Q: What does HSE06 give for marcasite-type cobalt diselenide?
A: The density of states within about 0.2 eV of the Fermi energy is 0.685 states/eV per atom.

Task: estimate the GGA-PBEsol result for the (110) facet of FePt4Pd (P4/mmm, #123) (film 7.7 angstroms in thickness).
Answer: workfunction 5.38 eV

Task: estimate the r²SCAN result for Au_{Pb} (3-fold site) in tetragonal lead tetroxide (1 out of 12).
Answer: length of lattice vector c 6.851 Å, mean dopant-site bond length (CN = 3) 2.037 Å and ΔV_atom/V_atom -2.175 %

Q: What does GGA-PBEsol give for neutral V_{Sr} in SrNi2Ge (P6_3/mmc, #194) (32-atom supercell)?
A: The density of states within about 0.4 eV of the Fermi energy is 0.625 states/eV per atom.

Task: estimate the LDA result for a neutral S vacancy (site 1 of 4) in Zn3S2Se (Pm) (24-atom cell, from the pure elements) (remark: doubtful: it includes the strain energy of another functional's geometry).
Answer: formation energy E_f 4.30 eV

Q: What does r²SCAN give for SrTiNiAs2 (I-4m2, #119)?
A: The formation energy per atom is -1.02 eV/atom.

Task: estimate the r2SCANh result for Cu2As2ClF9 (P1, #1) (dopants on nearby sites) (remark: not the ground state; doubtful).
Answer: theoretical largest energy gap near the Fermi level 2.975 eV

Task: estimate the GGA-PBEsol result for the (110) facet of K3ReH6 (Fm-3m, #225) (film 9.0 angstroms in thickness).
Answer: workfunction 1.99 eV

Task: estimate the HSE06 result for Ni_{Zn} (site 1 of 2) in ordered Mg0.5Zn0.5Se (Cm, #8) (biaxial ε_∥ = +0.8% in (10-10) ({211} in cubic indices), 1/8 substitution).
Answer: theoretical energy gap between occupied and unoccupied states 1.959 eV, total magnetization of the cell 2 Bohr magnetons and highest spin moment of any atom 1.617 Bohr magnetons

Q: What does r²SCAN give for a neutral Ni vacancy in TiCo2NiSi2 (P21/m) (24-atom cell)?
A: The avg. 1NN radial relaxation around the defect (+ outward, − inward) is -0.088 Å and the largest host-atom relaxation distance is 0.154 Å.

Q: What does r²SCAN give for the (100) facet of In2AlN2As (Imm2, #44) (film 7.3 angstroms in thickness)?
A: The VBM depth below vacuum is 5.42 eV.

Task: estimate the HSE06 result for a (10-10) film of La3Bi2Se (about 12 Å thick (on the ordered crystal's own axes)).
Answer: theoretical band gap 0.00 eV

Task: estimate the HSE06 result for Rb2GeClBr3 (Immm).
Answer: mean atomic volume 35.9 Å³ per atom

Q: What does HSE06 give for neutral Mn_{P} in MnVP2O8F2 (P-1, #2) (28-atom supercell)?
A: The theoretical largest energy gap near the Fermi level is 2.182 eV, the theoretical energy gap between occupied and unoccupied states is 2.182 eV, the total magnetization of the cell is 10 Bohr magnetons and the highest spin moment of any atom is 3.500 Bohr magnetons.

Task: estimate the GGA-PBEsol result for Bi substituting for Si (next to 1 Ir, 4 Ni and 4 Pd) in IrPdNi2Si2 (P4mm) (1 in 8).
Answer: density of states within about 0.4 eV of the Fermi energy 0.366 states/eV per atom

Task: estimate the HISS result for neutral V_{Zn} (next to 12 Zn) in RhZn7 (Fm-3m, #225) (32-atom supercell).
Answer: density of states within about 0.4 eV of the Fermi energy 0.278 states/eV per atom

Q: What does BEEF-vdW give for a neutral He interstitial in Mg2Pt5Sb (Pbam) (32-atom cell)?
A: The density of states within about 0.4 eV of the Fermi energy is 0.351 states/eV per atom.

Task: estimate the AM05 result for Ca3Zr3Te3S2O16 (P1, #1) (dopants on nearby sites) (remark: doubtful: it includes the strain energy of another functional's geometry).
Answer: pair association energy (negative favors association) 0.221 eV

Q: What does GGA-PBEsol give for In_{Sn} in ScCuSnSe2Te (Cmcm, #63) (1 out of 6)?
A: The ΔE_sub is 0.02 eV.

Task: estimate the r²SCAN result for a thin film exposing the (11-20) face of Mn2FeCo (t ≈ 7 Å, outermost Mn atoms replaced with Cr) (remark: doubtful).
Answer: workfunction 4.03 eV

Q: What does HISS give for the (11-20) facet of RbMgRhCl6 (P312, #149) (film 6.2 angstroms in thickness)?
A: The theoretical direct gap E_g,dir is 3.395 eV.

Q: What does MACE-MPA-0 (machine-learned potential) give for Ga4GeSb2Te (I-42m)?
A: The elastic stiffness constant C44 is 32.39 GPa, the Poisson's ratio (Voigt–Reuss–Hill average) is 0.289, the speed of sound (longitudinal, polycrystalline) is 3.886 km/s, the shear sound speed (polycrystalline) is 2.117 km/s and the θ_D^el is 229.8 K.

Task: estimate the r²SCAN result for Sc6AlGaO2 (Fmmm).
Answer: formation energy per atom -1.53 eV/atom

Q: What does PBEsol+D3(BJ) give for AlIn3N4 (Pm-3m)?
A: The theoretical band gap is 0.61 eV.

Task: estimate the LDA result for famatinite Cu3SbS4 (I-42m).
Answer: density of states within about 0.4 eV of the Fermi energy 0.295 states/eV per atom

Task: estimate the r2SCAN+rVV10 result for TaMnNi5Rh (Pmmm, #47).
Answer: theoretical band gap 0.00 eV

Task: estimate the HISS+SOC result for ScSbSe3 (Cm, #8).
Answer: theoretical band gap 1.09 eV

Q: What does r2SCAN+D3(BJ)-ATM give for the (110) facet of ScNbRuRh (F-43m, #216) (film 11.2 angstroms in thickness)?
A: The surface energy γ is 2.01 J m-2.

Q: What does HSE06 give for ordered ZrSi0.5Ge0.5O4 (I-4m2, #119)?
A: The theoretical band gap is 6.53 eV.

Task: estimate the Hartree-Fock result for MnHgC4N4S4 (P1, #1).
Answer: highest spin moment of any atom 4.447 Bohr magnetons

Task: estimate the optPBE-vdW result for Pb5CdSe6 (C2/m) (remark: doubtful).
Answer: electron effective mass m* 0.19 m_e

Q: What does HSEsol give for Ti2CuH2 (I4/mmm, #139)?
A: The theoretical band gap is 0.00 eV.